Calculated properties

Sc3O (space group P6322), neutral Sc vacancy, 24-atom cell by DFT (PBEsol) -> density of states N(E) averaged over approximately EF ± 0.4 eV 1.240 states/eV per atom
Ti₃Ag₃S₈ (space group R-3m), substitutional niobium impurity at the titanium site (Nb_Ti), 1 in every 6 substituted by r2SCAN meta-GGA -> density of states N(E) averaged over approximately EF ± 0.4 eV 0.326 states/eV per atom
Na2TcI6 (space group R-3), Te substituting for I, 1 in 24 by HSE06 hybrid DFT (remark: doubtful: the cells may be in different spin or electronic states, so their differences needn't come from the stated change) -> density of states N(E) averaged over approximately EF ± 0.4 eV 0.415 states/eV per atom
Cu2GeS2Se (space group Imm2) by r2SCAN+rVV10 -> density of states N(E) averaged over approximately EF ± 0.4 eV 0.078 states/eV per atom